{"compound": "GeBi₂Te₄", "system": "freestanding sheet, uniaxial ε = +1% along the shortest lattice translation", "method": "PBEsol", "strain-induced change in total energy [meV atom⁻¹]": 0.474, "uniaxial stress (tension positive) [N/m]": 0.804}